* Hg1 La1 Pd2 Rh2 in Imm2: PBEsol+SOC (remark: doubtful: it includes the strain energy of another functional's geometry) formation enthalpy -0.42 eV/atom
* Bi4 Cd3 K4 Sr1 in I-42m: r2SCAN meta-GGA formation enthalpy -0.54 eV/atom
* Cu1 La2 Ni4 Pd5 in Cmmm: r2SCAN meta-GGA formation enthalpy -0.41 eV/atom
* F2 O6 P2 Zr1 in P-3m1: r²SCAN+D3(BJ) formation enthalpy -2.97 eV/atom
* Al4 Cr3 in I4/mmm: PET-OMat-S (machine-learned potential) formation enthalpy -0.11 eV/atom
* Y3Ge2 in P4/mbm: PET-OMat-S (machine-learned potential) formation enthalpy -0.80 eV/atom
* Be1 Cd2 Hg1 Te4 in I-42m: rMS-RPBEl formation enthalpy -0.37 eV/atom
* In2Ga2S3Se3 in R3: HSE06 hybrid DFT formation enthalpy -0.55 eV/atom
* As2 Ir1 La1 Rh1 in P4/nmm: r2SCAN meta-GGA formation enthalpy -1.01 eV/atom
* C3 Nb2 Zr1 in Immm: optB88-vdW (remark: doubtful: it includes the strain energy of another functional's geometry) formation enthalpy -0.80 eV/atom
* Ag2PdSnF8 in P-1: DFT (PBEsol) formation enthalpy -1.58 eV/atom
* Hg3 Se2 Te1 in Cc: HSE06 hybrid DFT (remark: doubtful: it includes the strain energy of another functional's geometry) formation enthalpy -0.30 eV/atom
* S4 Sn1 Zr1 in Pmc2_1, 2D sheet, 1-layer slab: r²SCAN+D3(BJ) formation enthalpy -1.10 eV/atom
* Au1 Cs5 P2 in R-3m: PET-OMAD-S (machine-learned potential) formation enthalpy -0.36 eV/atom
* S4 Sb6 Te5 in Cm: r²SCAN+rVV10+SOC (remark: doubtful: it includes the strain energy of another functional's geometry) formation enthalpy -0.17 eV/atom
* Dy1 Ni2 P2 in I4/mmm: DFT (PBEsol) formation enthalpy -1.12 eV/atom
* Cu2 Hf1 Si2 in I4/mmm: r²SCAN+SOC formation enthalpy -0.39 eV/atom
* ordered SrTe2.5Se0.5 in Cmm2: r²SCAN+rVV10 formation enthalpy -0.95 eV/atom
* Mn2CoO6 in C2/m, sheet, 1 layer: rVV10 (remark: not the ground state) formation enthalpy -1.46 eV/atom
* In1 Na5 O4 in Pmmn: DFT-LDA (remark: doubtful: it includes the strain energy of another functional's geometry) formation enthalpy -1.64 eV/atom
* Ag3 Cu1 Pt6 W2 in I4mm: r2SCAN meta-GGA formation enthalpy -0.13 eV/atom
* Ir2Ni3Pt9Ag2 in I4/mmm: r2SCAN meta-GGA (remark: doubtful) formation enthalpy 0.01 eV/atom
* Sr2Rh3AgSb4 in P-4m2: SevenNet-0 (machine-learned potential) formation enthalpy -0.66 eV/atom
* Rb2K2BeAs2 in R-3m: mBEEF (remark: doubtful: it includes the strain energy of another functional's geometry) formation enthalpy -0.52 eV/atom
* Hf1 In2 O5 in Cmcm: HSE06 hybrid DFT formation enthalpy -2.33 eV/atom
* Al3 Cu8 in C2/m: HSE06 hybrid DFT formation enthalpy -0.20 eV/atom
* Ba2 La1 O3 Ru1 S3 in Fmm2: DFT (PBEsol) formation enthalpy -1.84 eV/atom
* Bi4 Mg1 Sr2 Zn1 in I-4m2: HSE06 hybrid DFT (remark: doubtful: it includes the strain energy of another functional's geometry) formation enthalpy -0.62 eV/atom
* Cd1 Hg2 S1 Te3 Zn1 in Amm2: MACE-MPA-0 (machine-learned potential) formation enthalpy -0.34 eV/atom
* AgIn5 in P4/mmm: HSE06 hybrid DFT (remark: doubtful: it includes the strain energy of another functional's geometry) formation enthalpy 0.01 eV/atom
* orthorhombic CuGeO3 in Pmma: rev-vdW-DF2 formation enthalpy -1.30 eV/atom
* Ni2 Sn1 Zr2 in P4_2/mnm: r2SCAN meta-GGA formation enthalpy -0.60 eV/atom